{"compound": "trigonal MoBaAsO6", "space_group": "P312, No. 149", "method": "GGA-PBEsol", "remark": "doubtful", "bulk modulus B0 [GPa]": 96}
{"compound": "orthorhombic W5Ta", "space_group": "Cmmm, No. 65", "method": "EAM (force field)", "bulk modulus B0 [GPa]": 288}
{"compound": "W3Ga", "space_group": "Pm-3n", "method": "PET-OMAD-S (machine-learned potential)", "bulk modulus B0 [GPa]": 252}
{"compound": "Sc3PtNi2", "space_group": "P4/mmm", "method": "GGA-PBEsol", "bulk modulus B0 [GPa]": 129}